At the r2SCAN+rVV10 level, C8H6O4 in P-1, #2 (at 4 GPa) shows a theoretical band gap of 2.64 eV.

According to rev-vdW-DF2, HfSi2C3 in P3m1, #156 has a theoretical band gap of 0.00 eV.

At the OFR2 level, Y3C in R-3m (at 0.5 GPa) shows a theoretical band gap of 0.00 eV.

According to optB88-vdW, GaAl4BP6 in Cm, #8 (uniaxial [010] strain of +3%, laterally clamped) has a theoretical band gap of 1.12 eV.

At the GFN1-xTB (tight binding) level, TiPt2SSe5 in P3m1, #156 ((0001) in-plane biaxial strain of +1%) (remark: doubtful: it relaxed to a cell whose proportions differ from the given one's by over 8%) shows a theoretical band gap of 0.00 eV.

At the DD-RSH-CAM level, Ga2Al4P5As in P3m1, #156 ((0001) in-plane biaxial strain of -3%) shows a theoretical band gap of 1.68 eV.

According to rVV10, C4H6N2S2Sn in Pmmn, #59 (at 1 GPa) has a theoretical band gap of 3.54 eV.

At the DFT-HSE06 level, Ca2MgCu4Ga3 in P-4m2 shows a theoretical band gap of 0.00 eV.